DFT results

crystal  symmetry  system  functional  remark  surface energy σ [J m-2]
HgGeSe  P3m1  (11-20) surface, 3.9 Å film  DFT (r2SCAN)  doubtful: it includes the strain energy of another functional's geometry  0.16
VMo3Ga2C2  P3m1  (11-20) surface, 7.5 Å film  hybrid DFT (HSE06)  doubtful: it includes the strain energy of another functional's geometry  2.53
MgPt2Zn2Ga2  R-3m  (11-20) surface, 6.5 Å film  hybrid DFT (HSE06)  doubtful: it includes the strain energy of another functional's geometry  1.14
CsNaMgO2  C2/c  (001) surface, 9.7 Å film  hybrid DFT (HSE06)  -  0.63
TiWB2  Pmc21  (010) surface, 9.0 Å film  HISS  doubtful: it includes the strain energy of another functional's geometry  4.59
InNiSb  F-43m  (110) surface, 4.4 Å film  DFT-LDA  -  1.03
Nb4SbSe8  F-43m  (001) surface, 15.8 Å film  hybrid DFT (HSE06)  doubtful: it includes the strain energy of another functional's geometry  0.11
Sc2AsTe  R-3m  (11-20) surface, 13.8 Å film  r2SCAN+rVV10  -  1.26
Ag2GeS2Te  Imm2  (010) surface, 5.9 Å film  SevenNet-l3i5 (machine-learned potential)  -  0.19
MnCo3  P-6m2  (11-20) surface, 3.7 Å film  DFT (PBEsol)  doubtful: the cells may differ in a second way, such as a distortion that only some of them made, so their differences needn't come from the stated change  3.04
AgAuPdSn  F-43m  (110) surface, 4.6 Å film  hybrid DFT (HSE06)  doubtful: it includes the strain energy of another functional's geometry  0.74
SrAuAs  I41md  (110) surface, 4.6 Å film  DFT-LDA  doubtful: it includes the strain energy of another functional's geometry  0.79
Ti3Ta2C4  C2/m  (001) surface, 19.6 Å film  DFT (r2SCAN)  -  2.71
Nb2V3Al  P63/mmc  (10-10) surface, 4.2 Å film  PET-MAD-S 1.6 (machine-learned potential)  -  2.69
ScNiGa2  Cmcm  (001) surface, 9.6 Å film  DFT (PBEsol)  -  1.91
AuGaTe3  P-1  (001) surface, 12.5 Å film  PET-OMat-S (machine-learned potential)  -  0.22
Ta5Ni8  R-3m  (10-11) surface, 8.1 Å film  MACE-MPA-0 (machine-learned potential)  -  2.44
La2NiAl4Ge2  I4/mmm  (100) surface, 4.2 Å film  DFT-LDA  doubtful: it includes the strain energy of another functional's geometry  1.35
TiMn2Ga3  Cmmm  (100) surface, 3.8 Å film  DFT (r2SCAN)  doubtful  1.31
AlP3  R-3m  (11-20) surface, 10.6 Å film  DFT (PBEsol)  -  0.87
double perovskite strontium yttrium tantalate  -  (010) surface, 11.7 Å film  DFT (r2SCAN)  -  1.28
ScBi2S4Cl  C2/m  (010) surface, 5.9 Å film  DFT (r2SCAN)  -  0.81
SrCuIn3  I4mm  (100) surface, 9.0 Å film  DFT (PBEsol)  -  0.81
AgCoF4  Cmmm  (010) surface, 14.5 Å film  hybrid DFT (HSE06)  not the ground state  0.13